Simulation summary

DFT-PBEsol predicts that MgCd<sub>3</sub>S<sub>2</sub>Se<sub>2</sub> (No. 160) (at a pressure of 1.5 GPa) (remark: doubtful) has an orientationally averaged electronic relative permittivity ε<sub>r</sub>,∞ of 6.368 and a directionally averaged long-wavelength refractive index of 2.523.
DFT-r2SCAN gives Ti2GeC (R-3m) an isotropically averaged Drude plasma energy of 4.527 eV, an ω<sub>p</sub> (basal plane) of 4.869 eV, a ħω_p,c of 3.750 eV, an orientation-averaged ρλ product of 11.82 10⁻¹⁶ Ω m², a basal-plane resistivity scaling figure of merit (ρ<sub>0λ</sub>) of 10.65 10⁻¹⁶ Ω m² and a c-axis resistivity–mean free path product of 15.16 10⁻¹⁶ Ω m².
OFR2 predicts that Zr<sub>2</sub>N<sub>2</sub>O (No. 139) has a volume per atom of 17.7 A^3/atom.
DFT-PBEsol predicts that ZnGaAlSO<sub>3</sub> (No. 1) (remark: doubtful) has an orientationally averaged effective hole mass (harmonic average) of 1.726 m₀.
RPA@r2SCAN gives LaNi<sub>4</sub>Sn (No. 65) (remark: doubtful: it includes the strain energy of another functional's geometry) an E<sub>form</sub> of -0.33 eV atom⁻¹.
B3PW91 gives RbAgS (No. 187) a computed lowest direct bandgap of 1.670 eV.
PET-OMAD-S (machine-learned potential) gives ordered CaGa<sub>1.5</sub>Al<sub>0.5</sub> (No. 8) a compression modulus of 51 GPa.
PET-OMat-S (machine-learned potential) predicts that HfTa<sub>2</sub> (No. 189) has an E<sub>form</sub> of 0.24 eV atom⁻¹.
SevenNet-0 (machine-learned potential) gives AgCuAl2 (Cm) a compression modulus of 110 GPa.
MN15-L gives MoCu<sub>3</sub> (No. 221) (remark: not the ground state) a mean density of states in a window of roughly ±0.2 eV centred on E<sub>F</sub> of 1.974 states/eV per atom, an average v<sub>F</sub> of 1.902 10⁵ m/s and a maximum local spin moment of 0.001 μB.
DFT-PBEsol gives RbKLaYO4 (P2/m) a longitudinal wave velocity of the polycrystalline aggregate of 5.268 km s⁻¹, a v<sub>t</sub> (polycrystal) of 2.981 km s⁻¹ and a Debye temperature (elastic) of 380.4 K.
HISS gives YCuMnGe<sub>2</sub> (No. 119) a C<sub>13</sub> of 59.68 GPa, a C<sub>33</sub> of 158.0 GPa, a C<sub>44</sub> of 52.99 GPa, a maximum local spin moment of 4.215 μB, a Voigt-Reuss-Hill Poisson ratio ν<sub>VRH</sub> of 0.255 and a longitudinal wave velocity of the polycrystalline aggregate of 4.968 km s⁻¹.
PET-MAD-S 1.6 (machine-learned potential) gives BaAuIn (P-6m2) (on the lattice of BaPdIn) (remark: without LO-TO splitting) an ω<sub>max</sub>(Γ) of 160 1/cm.
TASK gives TiCl3 (R-3) (at 3 GPa) a total magnetic moment per atom of 0.25 Bohr magnetons per atom.
DFT-r2SCAN predicts that YSc<sub>2</sub>Al<sub>6</sub> (No. 191) has a mean density of states in a window of roughly ±0.2 eV centred on E<sub>F</sub> of 0.371 states/eV per atom.
DFT-PBEsol predicts that Li2SnF6 (P-31m) has a lowest optical phonon frequency at Γ (imaginary shown as negative) of 166.0 1/cm, an orientationally averaged electronic relative permittivity ε<sub>r</sub>,∞ of 2.289, a directionally averaged long-wavelength refractive index of 1.513 and a n<sub>e</sub> − n<sub>o</sub> of 0.004.
DFT-HSE06 gives TiPdSi (No. 186) a volume per atom of 15.0 A^3/atom.
mBEEF predicts that V<sub>4</sub>Ir<sub>6</sub>AlIn (No. 139) has a volume per atom of 13.8 A^3/atom.
PET-MAD-S 1.6+D3(BJ) (machine-learned potential) predicts that Ba<sub>4</sub>Ge<sub>3</sub>O<sub>10</sub> (No. 139) (uniaxial [110] strain of -1.5%) has a volume per atom of 12.9 A^3/atom.
HSEsol predicts that LaMgNi<sub>2</sub>Ga<sub>2</sub> (No. 164) (at a pressure of 9 GPa) (remark: without LO-TO splitting) has an ω<sub>max</sub>(Γ) of 351 1/cm.
WC predicts that TiNbNi<sub>2</sub>Zn<sub>2</sub> (No. 164) has a mean density of states in a window of roughly ±0.2 eV centred on E<sub>F</sub> of 0.445 states/eV per atom.
PET-OMAD-S (machine-learned potential) predicts that CaMg<sub>3</sub> (No. 225) (remark: without LO-TO splitting) has an ω<sub>max</sub>(Γ) of 229 1/cm.
DFT-r2SCAN predicts that ordered AlP<sub>0.5</sub>Sb<sub>0.5</sub> (No. 166) (remark: doubtful: it includes the strain energy of another functional's geometry) has an E<sub>form</sub> of -0.14 eV atom⁻¹.
DFT-r2SCAN gives Hf<sub>3</sub>C<sub>2</sub>N (No. 164) (under +1.8% shear between [0001] and [1-100]) a lowest optical phonon frequency at Γ (imaginary shown as negative) of 99.58 1/cm.